A Zr_Sc center (site 1 of 2) in MgSc2GeO6 [#146] (1 in 14) was studied in PET-OMat-S (machine-learned potential), where its substitution energy equals -0.05 eV.
Within AM05, a Br_Se center (site 3 of 4) in MgPb2Se3 [#164] (1 in 18) (remark: doubtful: it includes the strain energy of another functional's geometry) is found to have a substitution energy of 0.14 eV.
A (100) film of Co3Si (about 8 Å thick) was studied in r2SCAN meta-GGA, where its net moment equals 1.17 μB per atom.
A W_Nb center in niobium diboride (NbB2) [#164] (1 in 18) was studied in DFT (PBEsol), where its density of states within about 0.4 eV of the Fermi level equals 0.347 states/eV per atom.